alpha-aluminum oxide in R-3c, S<sub>O</sub> center, charge +1, spin 1/2, about C2 symmetry, nucleus: O with 4 Al at 1.87 to 2.00 Å, 2.67 Å from the atom with the most spin, mean of 2 alike | HSE06 hybrid DFT (remark: this charge is never the stable one) | ¹⁷O Fermi contact term: -7.92 MHz | axial component of the ¹⁷O hyperfine tensor, (A∥ − A<sub>iso</sub>)/2: -6.94 MHz | oxygen-17 quadrupole coupling constant (QCC): 2.53 MHz | quadrupolar asymmetry parameter η<sub>Q</sub>: 0.24 | Voronoi atomic spin population ρ: 0.039 electrons | N<sub>s</sub>↑ − N<sub>s</sub>↓ in the atom's PAW sphere: 0.001 electrons
hafnon (hafnium orthosilicate), (H<sub>i</sub> + La<sub>Hf</sub>) complex, charge +2, spin 1, about C1 symmetry, nucleus: O with 1 Si at 1.66 Å and 2 Hf at 2.20 to 2.31 Å, 7.76 Å from the atom with the most spin | PBEsol on HSE06 geometries (remark: the defect's images may have set the spin's place) | ¹⁷O Fermi contact term: -19.1 MHz | axial component of the ¹⁷O hyperfine tensor, (A∥ − A<sub>iso</sub>)/2: -27.9 MHz | Voronoi atomic spin population ρ: 0.349 electrons
monoclinic zirconium dioxide, (Ge<sub>Zr</sub> + Ge<sub>Zr</sub>) complex, charge +1, spin 1/2, about Ci symmetry, nucleus: O with 3 Zr at 2.09 to 2.19 Å, 2.5 Å from the atom with the most spin, mean of 2 alike | r²SCAN on HSE06 geometries (remark: in a test radical the isotropic part was over 25% off the all-electron value) | ¹⁷O Fermi contact term: -6.44 MHz | axial component of the ¹⁷O hyperfine tensor, (A∥ − A<sub>iso</sub>)/2: -3.41 MHz
monoclinic hafnia, (Si<sub>Hf</sub> + In<sub>Hf</sub>) complex, charge 0, spin 1/2, about C1 symmetry, nucleus: O with 1 O at 2.10 Å and 3 Hf at 2.10 to 2.16 Å, 2.1 Å from the atom with the most spin | PBEsol on HSE06 geometries (remark: a lower, rearranged state exists) | ¹⁷O Fermi contact term: -54.5 MHz | axial component of the ¹⁷O hyperfine tensor, (A∥ − A<sub>iso</sub>)/2: -68.2 MHz | oxygen-17 quadrupole coupling constant (QCC): -5.39 MHz | Voronoi atomic spin population ρ: 0.427 electrons
B1 magnesia, Nb<sub>Mg</sub> center, charge 0, spin 3/2, about Oh symmetry, nucleus: O with 5 Mg at 2.02 to 2.12 Å and 1 Nb at 2.21 Å, 2.21 Å from the atom with the most spin, mean of 6 alike | HSE06 hybrid DFT | ¹⁷O Fermi contact term: 0.09 MHz | axial component of the ¹⁷O hyperfine tensor, (A∥ − A<sub>iso</sub>)/2: 2.09 MHz | oxygen-17 quadrupole coupling constant (QCC): -0.67 MHz | quadrupolar asymmetry parameter η<sub>Q</sub>: 0.00 | Voronoi atomic spin population ρ: 0.102 electrons | integrated p spin density inside the atomic PAW sphere: 0.032 electrons
cubic yttria in Ia-3, (H<sub>i</sub> + H<sub>i</sub>) complex, charge +1, spin 1/2, about C1 symmetry, nucleus: O with 4 Y at 2.26 to 2.33 Å and 1 H at 2.40 Å, 2.4 Å from the atom with the most spin | PBEsol on HSE06 geometries (remark: this charge is never the stable one) | ¹⁷O Fermi contact term: -13.2 MHz | axial component of the ¹⁷O hyperfine tensor, (A∥ − A<sub>iso</sub>)/2: -12.2 MHz | oxygen-17 quadrupole coupling constant (QCC): -1.30 MHz | Voronoi atomic spin population ρ: 0.077 electrons
alpha-quartz SiO2 in P3221, Al on Si's site next to interstitial Li, charge +1, spin 1/2, about C1 symmetry, nucleus: O with 2 Si at 1.60 to 1.64 Å, 2.52 Å from the atom with the most spin | r²SCAN on HSE06 geometries (remark: HSE06, which gave the structure, may spread the hole too far; in a test radical the isotropic part was over 25% off the all-electron value) | ¹⁷O Fermi contact term: -17.1 MHz | axial component of the ¹⁷O hyperfine tensor, (A∥ − A<sub>iso</sub>)/2: -18.7 MHz
rutile titania in P4<sub>2</sub>/mnm, Os<sub>Ti</sub> center, charge +3, spin 1/2, about D2h symmetry, nucleus: O with 1 Os at 1.84 Å and 2 Ti at 2.14 to 2.15 Å, 1.84 Å from the atom with the most spin, mean of 2 alike | PBEsol on HSE06 geometries | ¹⁷O Fermi contact term: 0.69 MHz | axial component of the ¹⁷O hyperfine tensor, (A∥ − A<sub>iso</sub>)/2: 1.35 MHz | oxygen-17 quadrupole coupling constant (QCC): -1.56 MHz | Voronoi atomic spin population ρ: -0.012 electrons